We ran r2SCAN+U shifted to the HSE06 gap on CrMg$_{14}$MnO$_{16}$ [Pmmm, no. 47] and found that its RI at 589 nm (along a) is 1.86, its refractive index n$_{b}$ at 589 nm is 1.74 and its refractive index along the c axis at 589 nm is 1.74.

When BaMgO$_{7}$Te$_{2}$ [Ama2, no. 40] is calculated with r2SCAN shifted to the HSE06 gap, the RI at 589 nm (along a) is 1.98, the refractive index n$_{b}$ at 589 nm is 1.91 and the refractive index along the c axis at 589 nm is 2.01.

When AgCd2(PO4)2 [P-1] is calculated with r2SCAN shifted to the HSE06 gap, the principal refractive index at 589 nm (axis inclined 19° to c) is 1.75, the refractive index at 589 nm for light polarized at 19° to b is 2.08 and the index of refraction at 36° to the a-axis for a wavelength of 589 nm is 2.14.

We ran r2SCAN+U+rVV10 shifted to the HSE06 gap on Cl$_{6}$FeTlY [C2, no. 5] and found that its index of refraction at 41° to the a-axis for a wavelength of 589 nm is 1.84, its refractive index n$_{b}$ at 589 nm is 1.85 and its principal refractive index at 589 nm (axis inclined 41° to c) is 1.86.

When ClMoO$_{4}$Sc [P4/nmm, no. 129] is calculated with r2SCAN shifted to the HSE06 gap, the refractive index at 589 nm (E ⊥ c) is 1.98 and the refractive index along the c axis at 589 nm is 1.97.

When F$_{6}$HHgRb [P$\bar{1}$, no. 2] is calculated with r2SCAN shifted to the HSE06 gap, the principal refractive index at 589 nm (axis inclined 37° to c) is 1.42, the refractive index at 589 nm for light polarized at 34° to b is 1.87 and the index of refraction at 35° to the a-axis for a wavelength of 589 nm is 1.95.

When Bi$_{2}$Cu$_{2}$O$_{2}$SSe [P4mm, no. 99] is calculated with r2SCAN shifted to the HSE06 gap, the refractive index at 589 nm (E ⊥ c) is 3.78 and the refractive index along the c axis at 589 nm is 3.76.

When Br$_{3}$FK$_{2}$Mg [Immm, no. 71] is calculated with r2SCAN+rVV10 shifted to the HSE06 gap, the RI at 589 nm (along a) is 1.66, the refractive index n$_{b}$ at 589 nm is 1.73 and the refractive index along the c axis at 589 nm is 1.73.

We ran r2SCAN shifted to the HSE06 gap on silver fluorophosphate [C2/c, no. 15] and found that its principal refractive index at 589 nm (axis inclined 16° to c) is 1.80, its index of refraction at 11° to the a-axis for a wavelength of 589 nm is 1.83 and its refractive index n$_{b}$ at 589 nm is 1.83.

When C7H8BrNO2S [P21/c] is calculated with r2SCAN+rVV10 shifted to the HSE06 gap, the principal refractive index at 589 nm (axis inclined 23° to c) is 1.64, the refractive index n$_{b}$ at 589 nm is 1.81 and the index of refraction at 30° to the a-axis for a wavelength of 589 nm is 1.92.

When ClIN$_{2}$Sr$_{4}$ [R$\bar{3}$m, no. 166] is calculated with r2SCAN+rVV10 shifted to the HSE06 gap, the refractive index at 589 nm (E ⊥ c) is 2.25 and the refractive index along the c axis at 589 nm is 2.29.

We ran r2SCAN shifted to the HSE06 gap on LaO$_{5}$Pu [C2/c, no. 15] and found that its principal refractive index at 589 nm (axis inclined 3° to c) is 2.22, its index of refraction at 589 nm approximately perpendicular to the bc-plane is 2.25 and its refractive index n$_{b}$ at 589 nm is 2.37.